DFT results

[PBEsol ΔSCF on r2SCAN+rVV10 geometries] hydroxylated wz-ZnO(0001) (5.6 μ-OH nm⁻²), surface Zn atom (bonded to 3 O, and to Cl of the adsorbate; 1.5 Å below the adsorbate-free surface's top heavy atom) beside intact adsorbed SiH2Cl2, adsorption density 0.92 nm⁻² (remark: its lab check passed, but had no case like this; the slab has an unscreened polarization field; the slab's own field lowers the top's lines by roughly 0.2 eV against the substrate's; its calibration, in a metal, may not carry over; at best metastable, as a reacted form is lower; a bond of the surface opens): core-level Zn 2p3/2 binding energy (from the vacuum level of the adsorbate-free surface, calibrated to one measured line) = 1024.47 eV